Within ωB97M-V//ωB97X-D3(BJ), the gas-phase ion-pair formation e⁻ + MgCpCl → MgCl⁺ + Cp⁻ + e⁻ (remark: not checked against measurements) is found to have a minimum energy thermochemically required for the reaction at 0 K of 9.48 eV.

Within ωB97M-V//ωB97X-D3(BJ), the gas-phase ion-pair formation e⁻ + SiCl3(hfac) → SiCl2(hfac)⁺ + Cl⁻ + e⁻ (hfac: hexafluoroacetylacetonato) (remark: not checked against measurements) is found to have a minimum energy thermochemically required for the reaction at 0 K of 6.54 eV.

the gas-phase reaction WF6(tetrahydrofuran) + e⁻ → WF6⁻ + tetrahydrofuran⁺ + e⁻ (thf: tetrahydrofuran) was studied in r2SCAN-D4//ωB97X-D3(BJ) (remark: not checked against measurements), where its minimum energy thermochemically required for the reaction at 0 K equals 6.50 eV.

the gas-phase dissociative ionization e⁻ + ZrCl3(hfac) → ZrCl3⁺ + hfac + 2 e⁻ (hfac: hexafluoroacetylacetonato) was studied in ωB97M-V//ωB97X-D3(BJ) (remark: not checked against measurements), where its minimum energy thermochemically required for the reaction at 0 K equals 12.95 eV.

the gas-phase dissociative electron attachment e⁻ + PtCl2(tmeda) → PtCl(tmeda)⁻ (rearranged) + Cl (tmeda: tetramethylethylenediamine) was studied in B2GP-PLYP-D3(BJ)//ωB97X-D3(BJ) (remark: not checked against measurements), where its minimum energy thermochemically required for the reaction at 0 K equals 2.94 eV.

the gas-phase EI fragmentation pathway AsCl2(NiPr2) + e⁻ → AsCl(NiPr2) + Cl⁺ + 2e⁻ was studied in ωB97M-V//ωB97X-D3(BJ) (remark: not checked against measurements), where its minimum energy thermochemically required for the reaction at 0 K equals 16.33 eV.

Within ωB97M-V//ωB97X-D3(BJ), the gas-phase dissociative ionization e⁻ + HfI(NMe2)2 → HfI(NMe2) + NMe2⁺ (rearranged) + 2 e⁻ (remark: not checked against measurements) is found to have a minimum energy thermochemically required for the reaction at 0 K of 9.65 eV.

the gas-phase dissociative electron attachment e⁻ + YEt2(NH2) → YEt(NH2)⁻ + C2H5 was studied in ωB97M-V//ωB97X-D3(BJ) (remark: not checked against measurements), where its minimum energy thermochemically required for the reaction at 0 K equals 1.98 eV.

Within r2SCAN-D4//ωB97X-D3(BJ), the gas-phase ion-pair formation e⁻ + InMe(NMe2) → InMe⁻ + NMe2⁺ (rearranged) + e⁻ (remark: not checked against measurements) is found to have a minimum energy thermochemically required for the reaction at 0 K of 6.75 eV.

Within CCSD(T)//ωB97X-D3(BJ), the gas-phase dissociative ionization e⁻ + SnEt2Cl → SnEtCl⁺ + C2H5 + 2 e⁻ (remark: not checked against measurements) is found to have a minimum energy thermochemically required for the reaction at 0 K of 9.45 eV.

the gas-phase ion-pair formation e⁻ + La(NH2)(NMe2)2 → La(NH2)(NMe2)⁺ + NMe2⁻ + e⁻ was studied in r2SCAN-D4//ωB97X-D3(BJ) (remark: not checked against measurements), where its minimum energy thermochemically required for the reaction at 0 K equals 7.51 eV.

the gas-phase DEA reaction MoCl6 + e⁻ → MoCl5 + Cl⁻ was studied in CCSD(T)//ωB97X-D3(BJ) (remark: not checked against measurements; some of this molecule's thresholds have a large triples correction), where its minimum energy thermochemically required for the reaction at 0 K equals -2.25 eV.

Within CCSD(T)//ωB97X-D3(BJ), the gas-phase dissociative electron attachment e⁻ + GaCl3(NHMe2) → GaCl2(NHMe2)⁻ + Cl (remark: not checked against measurements) is found to have a minimum energy thermochemically required for the reaction at 0 K of 2.36 eV.

Within PBE0-D3(BJ)//ωB97X-D3(BJ), the gas-phase dissociative ionization e⁻ + SnCl3(NMe2) → SnCl3 + NMe2⁺ (rearranged) + 2 e⁻ (remark: not checked against measurements) is found to have a minimum energy thermochemically required for the reaction at 0 K of 8.21 eV.

the gas-phase dissociative ionization e⁻ + YCp2(SiH3) → YCp2⁺ + SiH3 + 2 e⁻ was studied in ωB97M-V//ωB97X-D3(BJ) (remark: not checked against measurements), where its minimum energy thermochemically required for the reaction at 0 K equals 7.60 eV.

the gas-phase dissociative ionization e⁻ + Cr(CO)4(NCMe) → Cr(CO)4 + MeCN⁺ + 2 e⁻ (NCMe: acetonitrile) was studied in PBE0-D3(BJ)//ωB97X-D3(BJ) (remark: not checked against measurements), where its minimum energy thermochemically required for the reaction at 0 K equals 13.23 eV.

Within PBE0-D3(BJ)//ωB97X-D3(BJ), the gas-phase dissociative electron attachment e⁻ + Ru(CO)2(tBu-dad) → Ru(CO)2 + tBu-dad⁻ (tBu-dad: 1,4-di-tert-butyl-1,4-diazabutadiene) (remark: not checked against measurements; a ground state's spin is unsure) is found to have a minimum energy thermochemically required for the reaction at 0 K of 2.67 eV.

Within r2SCAN-D4//ωB97X-D3(BJ), the gas-phase ion-pair formation e⁻ + ZrCl2(NMe2)2 → ZrCl2(NMe2)⁻ + NMe2⁺ (rearranged) + e⁻ (remark: not checked against measurements) is found to have a minimum energy thermochemically required for the reaction at 0 K of 8.97 eV.

Within CCSD(T)//ωB97X-D3(BJ), the gas-phase dissociative ionization e⁻ + SiI(OMe)3 → SiI(OMe)2⁺ + OCH3 + 2 e⁻ (remark: not checked against measurements) is found to have a minimum energy thermochemically required for the reaction at 0 K of 11.68 eV.

the gas-phase dissociative electron attachment e⁻ + GeH3(hmds) → GeH2(hmds) + H⁻ (hmds: bis(trimethylsilyl)amido) was studied in r2SCAN-D4//ωB97X-D3(BJ) (remark: not checked against measurements), where its minimum energy thermochemically required for the reaction at 0 K equals 2.64 eV.

Within r2SCAN-D4//ωB97X-D3(BJ), the gas-phase dissociative electron attachment e⁻ + Se(NH2)(NEt2) → Se(NEt2) + NH2⁻ (remark: not checked against measurements) is found to have a minimum energy thermochemically required for the reaction at 0 K of 1.44 eV.

Within CCSD(T)//ωB97X-D3(BJ), the gas-phase dissociative electron attachment e⁻ + BCl2(NEt2) → BCl2 + NEt2⁻ (remark: not checked against measurements) is found to have a minimum energy thermochemically required for the reaction at 0 K of 4.68 eV.

Within r2SCAN-D4//ωB97X-D3(BJ), the gas-phase dissociative ionization e⁻ + Pt(CO)2(thf) → Pt(CO)(thf) + CO⁺ + 2 e⁻ (thf: tetrahydrofuran) (remark: not checked against measurements) is found to have a minimum energy thermochemically required for the reaction at 0 K of 14.93 eV.

the gas-phase dissociative electron attachment e⁻ + SbMe2(NEt2) → SbMe(NEt2) + CH3⁻ was studied in PBE0-D3(BJ)//ωB97X-D3(BJ) (remark: not checked against measurements), where its minimum energy thermochemically required for the reaction at 0 K equals 2.43 eV.

Within CCSD(T)//ωB97X-D3(BJ), the gas-phase dissociative ionization e⁻ + SiF3(OtBu) → SiF2(OtBu)⁺ + F + 2 e⁻ (remark: not checked against measurements) is found to have a minimum energy thermochemically required for the reaction at 0 K of 14.54 eV.

the gas-phase ion-pair formation e⁻ + Fe(C2Me2)(CO)4 → Fe(CO)4⁻ + MeC≡CMe⁺ + e⁻ (C2Me2: 2-butyne) was studied in B2GP-PLYP-D3(BJ)//ωB97X-D3(BJ) (remark: not checked against measurements; the double hybrid and the other functionals disagree; spin-contaminated), where its minimum energy thermochemically required for the reaction at 0 K equals 9.74 eV.

Within r2SCAN-D4//ωB97X-D3(BJ), the gas-phase ion-pair formation e⁻ + AsH(NEt2)2 → As(NEt2)2⁺ + H⁻ + e⁻ (remark: not checked against measurements) is found to have a minimum energy thermochemically required for the reaction at 0 K of 7.62 eV.

Within CCSD(T)//ωB97X-D3(BJ), the gas-phase dissociative ionization e⁻ + Mo(allyl)(CO)2 → Mo(allyl)(CO) + CO⁺ + 2 e⁻ (remark: not checked against measurements; some of this molecule's thresholds have a large triples correction; a ground state's spin is unsure) is found to have a minimum energy thermochemically required for the reaction at 0 K of 15.69 eV.

Within CCSD(T)//ωB97X-D3(BJ), the gas-phase DI process e⁻ + NbCl4(NCO) → 2e⁻ + NbCl4⁺ + NCO (remark: not checked against measurements; some of this molecule's thresholds have a large triples correction) is found to have a minimum energy thermochemically required for the reaction at 0 K of 10.96 eV.

the gas-phase dissociative electron attachment e⁻ + ScCl2(NMe2) → ScCl2 + NMe2⁻ was studied in B2GP-PLYP-D3(BJ)//ωB97X-D3(BJ) (remark: not checked against measurements), where its minimum energy thermochemically required for the reaction at 0 K equals 3.66 eV.

Within r2SCAN-D4//ωB97X-D3(BJ), the gas-phase dissociative electron attachment e⁻ + NbHEt4 → NbEt4⁻ (rearranged) + H (remark: not checked against measurements) is found to have a minimum energy thermochemically required for the reaction at 0 K of 1.67 eV.

Within ωB97M-V//ωB97X-D3(BJ), the gas-phase dissociative electron attachment e⁻ + ScH(NMe2)2 → Sc(NMe2)2⁻ + H (remark: not checked against measurements) is found to have a minimum energy thermochemically required for the reaction at 0 K of 2.66 eV.